Computed values

compound  space group  theory  remark  heat of formation [eV per atom]  experiment
CaPdF5  C2/c  r²SCAN+SOC  -  -2.6  -
orthorhombic Ga6 In1 P7  Imm2  DFT (LDA)  doubtful: it includes the strain energy of another functional's geometry  -0.4  -
rhombohedral Pb1 Se1 Te4 Zn4  R3m  DFT-HSE06  -  -0.5  -
rhombohedral LaScO3 (lanthanum scandate)  R3c  DFT-PBEsol  -  -3.6  -
MgPb2Sn3Te6  C2/m  DFT-r2SCAN  -  -0.4  -
tetragonal Au3 Mg1 Mn2  P4/mmm  DFT-r2SCAN  not the ground state  -0.4  -
tetragonal Br4 Cs2 I2 Sr1 Zn1  I4/mmm  MACE-MPA-0 (machine-learned potential)  -  -1.6  -
rhombohedral B1 Cd2 Cl2 O3 Rb1  R32  r²SCAN+D3(BJ)  -  -1.9  -
tetragonal Ca1 Ir1 Pt1 Si2  I-4m2  DFT-HSE06  -  -1.0  -
VIr3  P63/mmc  RPA@r²SCAN  -  -0.6  -
GaAl3SeTe5  Pm  DFT-HSE06  doubtful: it includes the strain energy of another functional's geometry  -0.5  -
PtCuGa2  I-4m2  PET-OMat-S (machine-learned potential)  -  -0.3  -
Pd7PtIn4  P-1  SevenNet-0 (machine-learned potential)  -  -0.5  -
SrLa  P-6m2  DFT-HSE06  doubtful: it includes the strain energy of another functional's geometry  0.2  -
tetragonal B1 Li1 Se2  I-42d  DFT-HSE06  -  -0.6  -
tetragonal Al2 Cu1 Mo1  P4/mmm  DFT-r2SCAN  -  -0.3  -
orthorhombic Cu3 Li2 Ni3  Fmmm  TM  -  0.1  -
monoclinic Cl2 Hf1 I4 K2  C2/m  DFT (LDA)  doubtful: it includes the strain energy of another functional's geometry  -1.7  -
PdSi2  I4/mcm  DFT (LDA)  -  -0.2  -
La2Au3Ga  Pmm2  DFT-PBEsol  -  -0.8  -
monoclinic As2 In1 Na1 O7  C2  SevenNet-l3i5 (machine-learned potential)  -  -1.4  -
cubic Al1 Mo1 Ti2  Fm-3m  RPA@PBEsol  doubtful: it includes the strain energy of another functional's geometry  -0.3  -
tetragonal Cu1 Rh1 W2  I4/mmm  SOGGA  -  0.2  -
cubic Mo1 Ta2 W1  Fm-3m  RPA@r²SCAN  -  -0.1  -
tetragonal HgS (mercuric sulfide)  P4_2/mnm  DFT-PBEsol  -  -0.2  HgS (α (cinnabar), P3121): formation enthalpy -58.2 kJ/mol (298 K)
tetragonal Ge1 Si3 W2  P4/nmm  DFT-HSE06  doubtful: it includes the strain energy of another functional's geometry  -0.2  -
LaLu3N2Se2F2  Cm  r²SCAN+SOC  -  -2.6  -
rhombohedral Pb3 S3 Te2 Zn2  R3m  BEEF-vdW  doubtful: it includes the strain energy of another functional's geometry  -0.4  -
tetragonal Mg5 Y3  I4/mmm  DFT-r2SCAN  -  -0.1  -
RbNiH  Cmcm  DFT-HSE06  doubtful: the cells may be in different spin or electronic states, so their differences needn't come from the stated change  0.0  -
monoclinic Ba2 Ca2 Ge1 Si1 Te8  Pm  DFT-r2SCAN  -  -1.1  -
orthorhombic Ca1 Rh2 Sr1 Zn1  Imm2  r²SCAN+rVV10  -  -0.4  -